Simulation summary

crystal  space group  system  functional  remark  result
Σ3 (552)//(112) asymmetric tilt boundary about [1-10] in body-centered cubic tantalum  -  -  LAK + Landauer transport  the same calculation in r2SCAN missed its lab check; may depend on the cell's size  AR 1.33 fΩ m²; average reflection probability R for electrons incident from the (552) grain 68.4 %; average reflection probability R for electrons incident from the (112) grain 68.8 %; Landauer conductance divided by cross-sectional area 0.5142 ×10¹⁵ S/m²
Rh2B  Pnma, No. 62  r2SCAN-relaxed structure, b < a < c  LAK  -  Fermi velocity averaged over the Fermi surface 2.82 ×10⁵ m/s
Si-Ge scission by HF with HOAc (aqueous, SiGe modeled as the cluster Si(GeH3)(OH)2-GeH3)  -  extra explicit H2O: 3, etchant: 1 mol/L, preassociated, mechanism: associative  ωB97M-V/SMD//B3LYP-D4  this method missed its lab check; ωB97M-V's barriers for Ge and SiGe are far above those from measured etch rates  gas-phase electronic energy component of the Gibbs free energy of activation at 25 °C 12.5 kJ mol⁻¹; implicit solvation term in ΔG‡ (25 °C) -26.3 kJ mol⁻¹; ZPE part of the Gibbs barrier (25 °C) 8.7 kJ mol⁻¹; thermal enthalpy correction to ΔG‡ (excluding ZPE) at 25 °C -1.2 kJ mol⁻¹; −TΔS contribution to ΔG‡ at 25 °C 58.3 kJ mol⁻¹
gas-phase reaction SiMe3(NMe2) + HF → SiMe2F(NMe2) + CH4  -  -  r²SCAN-D4//PBE0-D3(BJ)  -  ΔH(298 K) of reaction -167.6 kJ mol⁻¹
pair of neutral Ir and Tl atoms in vacuum  -  lowest electronic state found, relative to the separated-atom limit  scalar-relativistic PBE0  not checked against measurements  potential energy of interaction with the atoms 0.45 Å apart 8143.4 eV; potential energy of interaction with the atoms 0.5 Å apart 5645.6 eV; potential energy of interaction with the atoms 0.6 Å apart 2932.0 eV; potential energy of interaction with the atoms 0.7 Å apart 1640.4 eV; potential energy of interaction with the atoms 0.8 Å apart 957.9 eV; potential energy of interaction with the atoms 0.9 Å apart 578.5 eV
a regular Si-Si bond near the interface of SiO2 on Si(001) (model 3)  -  1.6 Å into the Si from interface 1, total charge 0, reaction: Si-Si + H2 → Si-H + H-Si  HISS + transition-state theory with a kT/h prefactor  one path at one site in one model; the reactants have a lower arrangement; not checked against measurements  decadic logarithm of the forward rate constant in 1/s, corrected for zero-point energy, at 125 °C -10.0; decadic logarithm of the forward rate constant in 1/s, corrected for zero-point energy, at 400 °C -0.4
gaseous SiF2(NiPr2)⁺  -  singlet, cation of: (diisopropylamido)difluorosilicon  ωB97X-D3(BJ)  -  Hirshfeld charge on Si 0.70 e; partial charge per F atom (Hirshfeld) -0.13 e; Hirshfeld charge on the diisopropylamido ligand 0.56 e
amorphous In-Ga-Zn oxide (In:Ga:Zn = 3:2:1)  -  Ga atom (bonded to 4 O; 3.51 Å from the defect) at interstitial H (charge -1; as a hydroxyl; nearest metals In at 2.6 Å, In at 2.7 Å, In at 2.9 Å, In at 2.9 Å and Ga at 3.2 Å)  HSE06 on r²SCAN geometries  such values missed their lab check; a learned potential made the glass; it may ionize in a larger cell; metals trap two of the electrons, and in HSE06 such forms are almost never as stable as charge +1  NQCC C_Q for Ga-71 -8.9 MHz
amorphous mixed oxide of indium, gallium and zinc in the atomic proportions 2:1:2  -  O atom (bonded to 3 Zn; 3.16 Å from the defect) at an O vacancy (charge +2; the missing O was bonded to 2 In and 2 Zn; nearest metals In at 2.4 Å, Zn at 2.7 Å, In at 2.8 Å, Zn at 3.2 Å and In at 3.6 Å)  r2SCAN  not checked against measurements; a learned potential made the glass; includes a lasting rearrangement of the glass; without the cell's charged background, about 0.2 eV higher per unit of positive charge; with the core hole its sign may differ  O 1s binding energy shift without final-state effects, relative to the O average in the defect-free film -0.22 eV; initial-state chemical shift of the O 1s XPS binding energy from the same atom's defect-free value -0.33 eV
polar orthorhombic (Pca21) Hf0.5Zr0.5O2 with Ga on 6.25% of the cation sites and compensating vacancies on 1.56% of the O sites  -  (111) film at -1% biaxial strain, one quasi-random Hf15Zr15Ga2O63 cell  r²SCAN+rVV10  not checked against measurements  tr(ε^S)/3 (static, relative) 25.1; out-of-plane static relative permittivity of the film, strain-clamped 26.8; average high-frequency dielectric constant ε∞ 4.84; low-frequency dielectric constant along [100], the long axis, at constant strain 19.8; b-axis static k value at fixed strain 24.9; ε33^S (static, polar axis c) 30.6
gas-phase dissociation Cr(acac)2 → Cr(acac) + acac  -  acac: acetylacetonato  B2GP-PLYP-D3(BJ)//ωB97X-D3(BJ)  not checked against measurements  bond strength (BDE, 0 K) 5.52 eV
single-layer SnS with the SnS structure  -  at +2% biaxial strain, uniform polarization reversal at fixed lattice, s is the path length over all atoms  r²SCAN+rVV10  not checked against measurements  metal off-centering along the armchair direction at s = 0.17 Å 0.40 Å; metal off-centering along the armchair direction at s = 0.35 Å 0.28 Å; metal off-centering along the armchair direction at s = 0.54 Å 0.14 Å; metal off-centering along the armchair direction at s = 0.72 Å 0.05 Å; metal off-centering along the armchair direction at s = 0.91 Å 0.00 Å
gaseous MoO2Br2⁺  -  doublet, cation of: dibromodioxomolybdenum  ωB97X-D3(BJ)  -  Mo(center)–O(ligand) distance 1.639 Å; Mo(center)–Br(ligand) distance 2.443 Å; ∠Br–Mo–Br 77 degrees; minimum bond angle θ(Br–Mo–O) 117 degrees; maximum Br–Mo–O valence angle 118 degrees; ∠O–Mo–O 108 degrees
electron-impact ion-pair formation from gas-phase HCS giving CS⁺ and H⁻  -  -  PBE0-D3(BJ)//ωB97X-D3(BJ)  not checked against measurements  thermodynamic threshold (T = 0 K) 13.08 eV
CuBe  Pm-3m  r2SCAN structure  r²SCAN + Boltzmann transport with a constant relaxation time  this method missed its lab check on Hall coefficients for a constant mean free path  ordinary Hall coefficient R0 in the weak-field limit at 295 K (negative for electron-like carriers) 0.317 ×10⁻¹⁰ m³/C
(21-31) twin boundary in hcp Ru with C solute  -  one solute per 0.93 nm² of boundary area  PBEsol  only its sign in r2SCAN was checked against measurements  change in Griffith work of interfacial separation per solute atom (Rice-Wang, negative if embrittling), solute at the energetically preferred site on either fracture surface -0.49 eV
InGaZnO4 (amorphous, low density, 4.75 g/cm³)  -  Ga atom (bonded to 4 O; 3.70 Å from the defect) at an O vacancy (charge 0; the missing O was bonded to 2 In, 1 Ga and 1 Zn; nearest metals Ga at 2.0 Å, Zn at 2.5 Å, In at 2.6 Å, In at 2.9 Å and Zn at 3.3 Å)  r2SCAN  not checked against measurements; a learned potential made the glass; with the core hole its sign may differ  Ga 1s binding energy shift without final-state effects, relative to the Ga average in the defect-free film -0.20 eV; initial-state chemical shift of the Ga 1s XPS binding energy from the same atom's defect-free value 0.24 eV
aqueous-phase scission of the germanium–tin bond in Ge(OH)3-SnH3 (a molecular model for GeSn) by the OH⁻ ion  -  3 additional explicit H₂O, etchant at 1 mol L⁻¹, associative reaction path  ωB97M-V/SMD//B3LYP-D4  this method missed its lab check  gas-phase electronic energy component of the Gibbs free energy of activation at 25 °C -121.7 kJ mol⁻¹; implicit solvation term in ΔG‡ (25 °C) 133.2 kJ mol⁻¹; ZPE part of the Gibbs barrier (25 °C) 3.5 kJ mol⁻¹; thermal enthalpy correction to ΔG‡ (excluding ZPE) at 25 °C -5.1 kJ mol⁻¹; −TΔS contribution to ΔG‡ at 25 °C 65.6 kJ mol⁻¹
surface reaction RhF6* → RhF5* + F* on the Si-terminated MnP-type RhSi(011) surface (axes b < a < c)  -  -  harmonic transition-state theory on rev-vdW-DF2  this method missed its lab check on barriers; it probably has a faster way to split  log10(kf/s⁻¹) at 200 °C 10.6; log10(kf/s⁻¹) at 300 °C 11.0; log10(kf/s⁻¹) at 400 °C 11.3; lg(k_rev/s⁻¹) at 300 °C, site-normalised, unit coverages -12.9; log10 of the reactive uptake coefficient per gas-surface collision at T = 300 °C 0.0
AlSb  -  Cu atom occupying an Al lattice site (Cu(Al)), -2 charge state, 1 × 10²⁰ defects per cm³, excluding phonon scattering by free carriers  PBEsol (partly with r²SCAN force constants) + T-matrix and Boltzmann transport  the same calculation in r2SCAN missed its lab check on dopants that give free carriers; the defect's scattering is probably a little low  suppression of the phonon thermal conductivity at 300 K 31 %; added lattice thermal resistivity Δ(1/κL) at 300 K 11 m K/kW
the gas-phase dissociation W(CO)5(PH3) → W(CO)5 + PH3  -  -  ωB97M-V//ωB97X-D3(BJ)  not checked against measurements  bond strength (BDE, 0 K) 1.64 eV
diamond cubic Si  Fd-3m  interstitial Ir, charge 0, spin 1/2, about Cs symmetry, nucleus: Si with 4 Si at 2.33 to 2.53 Å and 1 Ir at 2.38 Å, 4.69 Å from the atom with the most spin  HSE06  the isotropic part lacks core polarization  weakest principal silicon-29 hyperfine coupling 2.01 MHz; ²⁹Si principal hyperfine coupling constant (intermediate in magnitude) 3.10 MHz; largest-magnitude principal value of the ²⁹Si hyperfine tensor -47.2 MHz
ferroelectric LiNbO3  -  Cr atom occupying a Li lattice site (Cr(Li))  HSE06  less sure for a partly filled d or f shell; the host's gap is unsure; this method missed its lab check  E(4+/3+) - E_VBM 1.05 eV; E_CBM - E(4+/3+) 4.18 eV; E(3+/2+) - E_VBM 1.46 eV; E_CBM - E(3+/2+) 3.77 eV; E(2+/+) - E_VBM 4.40 eV; E_CBM - E(2+/+) 0.83 eV
wurtzite GaN with Zn on 2.08% of the cation sites and O on 2.08% of the anion sites  -  stress-free, one quasi-random Ga47ZnN47O cell  PBEsol  not checked against measurements  kt^2 1.5 %
regular O site near the interface between amorphous InGaZn4O7 and amorphous HfO2 on top of it  -  2.0 Å into the amorphous InGaZn4O7 from interface 2, total charge +1, reaction: O-H → H on another O, sought towards the channel's middle  HSE06  one path at one site in one model; not checked against measurements  back-reaction barrier, Eb,rev 1.18 eV
W(110) (clean surface)  -  reaction [C4H11O3P]* + Ru(tmm)(CO)3 → [C4H11O3P]Ru(tmm)(CO)2* + CO (Ru(tmm)(CO)3 = tricarbonyl(trimethylenemethane)ruthenium) at a full inhibitor layer of butylphosphonic acid (bound by BuPO3H2 → PC4H10O3* + ½ H2; 5.4 per nm²), in-plane cell area 1.48 nm², pressure of the gas 10 Pa  transition-state theory on r²SCAN+rVV10  not checked against measurements; from a constrained structure, not a true saddle; with estimated vibrations  log10 of the prefactor of the reaction from the adsorbed state in s⁻¹ at 250 °C 10.3; log10 of the rate constant from the adsorbed state in s⁻¹ at 250 °C -51.0
reaction [ZrCl(H2O)7]³⁺ + Cl⁻ ⇌ [ZrCl2(H2O)6]²⁺ + H2O in aqueous solution  -  -  PBE0-D3(BJ)/SMD//B3LYP-D4 with 12 explicit outer waters  the same calculation in ωB97M-V/SMD missed its lab check; the method's mean absolute error on like measurements is 2.2 log units  log10 of the stability constant at 25 °C -3.9
Ba2MgIr4Ge4  Cmcm, No. 63  r2SCAN-relaxed structure, b < a < c  LAK  -  Sharvin conductance per unit area through the (111) plane 0.191 ×10¹⁵ S/m²
wurtzite-structure GaN containing 12.5 at.% zinc and 4.17 at.% tungsten relative to total cations  -  cell and ions relaxed to zero stress, one Ga40Zn6W2N48 SQS cell, single ferroelectric domain  LDA  the same calculation in r2SCAN+rVV10 missed its lab check  piezo coefficient d33 3.4 pm/V; piezo coefficient d31 -1.7 pm/V; piezo coefficient d15 -3.2 pm/V; effective thin-film piezoelectric constant d33,f, clamped in plane, along c 2.43 pm/V
amorphous mixed oxide of indium, gallium and zinc in the atomic proportions 3:1:2  -  O atom (bonded to 1 Ga and 3 Zn; 2.96 Å from the defect) at an O vacancy holding two H (charge +2; as one H on metal and a hydroxyl; the missing O was bonded to 2 In and 1 Ga; nearest metals Ga at 1.8 Å, In at 2.2 Å, In at 2.4 Å, Ga at 3.4 Å and Zn at 3.5 Å)  HSE06 on r²SCAN geometries  such values missed their lab check; a learned potential made the glass  ¹⁷O C_Q 0.79 MHz
zinc-blende Si0.5Ge0.5  -  Ag atom occupying a Si lattice site (Ag(Si)), atomically ordered alloy, global-minimum geometry for each charge state q  DD-r²SCAN  the spin is unsure; not checked against measurements  E(0/−) - E_VBM 0.50 eV; pressure coefficient of the energy separation from the VBM up to the (0/-1) level -1 meV/GPa; linear pressure coefficient of E_CBM − ε(0/-1) -16 meV/GPa
LiCu2Si  Fm-3m  r2SCAN structure  HSE06  -  ρ₀λ product (constant mean free path approximation) 9.11 ×10⁻¹⁶ Ω m²